Calculated properties

LaTa2Ru3 (P4/mmm), neutral lanthanum monovacancy, 24 atoms per supercell, pure elements as reference by DFT (PBEsol) => formation energy 2.3 eV
γ2-Mn5Al8, vanadium incorporated on the aluminum sublattice (next to 9 Al and 3 Mn), 1 out of 16 by SevenNet-l3i5 (machine-learned potential) => substitution energy -1.1 eV
Mg2ScSn (P4/mmm), neutral Sn vacancy, 32-atom cell, from the pure elements by PET-OMAD-S (machine-learned potential) => formation energy 2.8 eV
HfCoSi (Pnma), (010) surface, 9.5 Å film by DFT (r2SCAN) => surface energy 2.7 J/m2
Y5Rh2Pt (Fmmm), neutral yttrium antisite on the rhodium site, calculated in a cell of 32 atoms by DFT (r2SCAN) => mean outward shift of the defect site's first shell of neighbours 0.172 Å, largest shift of a host atom 0.247 Å
Nb2CSb (R-3m), germanium incorporated on the antimony sublattice, 1 out of 13 by DFT (r2SCAN) => lattice constant a 3.304 Å, lattice constant c 20.31 Å, mean distance from the doped site to its 12 nearest neighbours 3.104 Å, change in volume per atom -0.881 %
Cd5B3O9F (Cm) by hybrid DFT (HSE06) => calculated widest gap near the Fermi level 3.386 eV, calculated gap between filled and empty levels 3.386 eV
BaSn2O3 (Cmcm) by MACE-MPA-0 (machine-learned potential) => volume 22 Å³/atom
(11-20)-oriented Pb2SnSeTe2 surface (P3m1), 4.4 Å thin film by HISS+SOC => electron affinity 3.8 eV
(110)-oriented La4Sc surface (I4/mmm), 7.7 Å thin film by hybrid DFT (HSE06) => calculated band gap 0.0 eV
(110)-oriented VPtGa surface (I4mm), 3.9 Å thin film by HSEsol (remark: doubtful: it includes the strain energy of another functional's geometry) => surface energy 2.0 J/m2
W3Mo2 (R-3m) by PET-MAD-S 1.6 (machine-learned potential) => volume 16 Å³/atom
Pt2Ni2GeSi (P4mm), neutral germanium antisite on the nickel site, 24 atoms per supercell, pure elements as reference by DFT (PBEsol) => formation energy 3.4 eV
InAlTe3 (R3m) by optB88-vdW (remark: without LO-TO splitting) => highest zone-center phonon 257 cm-1
MgPd4As2 (P1), neutral arsenic antisite on the magnesium site (12-fold site), calculated in a cell of 28 atoms by DFT (r2SCAN) => mean outward shift of the defect site's first shell of neighbours 0.002 Å, largest shift of a host atom 0.287 Å
Hf5In3 (Cmmm), neutral hafnium monovacancy (site 2 of 3), 32-atom supercell, In-rich conditions by DFT (PBEsol) => formation energy 1.7 eV
beta-HgS, zinc incorporated on the mercury sublattice, 1 out of 16 by DFT (PBEsol) => calculated gap between filled and empty levels 0.000 eV
W2NiB2 (Immm), (010) surface, 4.5 Å film by DFT (r2SCAN) => mean distance to the nearest neighbour 1.995 Å, distance between the film's outermost nuclei 3.546 Å, shortest distance between two atoms 1.783 Å
BaPdIn (C2/m) by r2SCAN+SOC => calculated band gap 0.0 eV
LaRhAsO (P4/nmm) by MACE-MPA-0 (machine-learned potential) (remark: without LO-TO splitting) => highest zone-center phonon 403 cm-1
ZrTa4C5 (I4/mmm) by optPBE-vdW (remark: doubtful: it includes the strain energy of another functional's geometry) => formation energy -0.7 eV/atom
(100)-oriented CoPdP surface (P4/nmm), 3.6 Å thin film by optB88-vdW (remark: doubtful) => work function 4.8 eV
(11-20)-oriented CdHgSeTe surface (R3m), 4.5 Å thin film by HSEsol => calculated band gap 2.2 eV
Zn8AgSe9 (P1), near pair by hybrid DFT (HSE06) => calculated widest gap near the Fermi level 1.920 eV, calculated gap between filled and empty levels 0.000 eV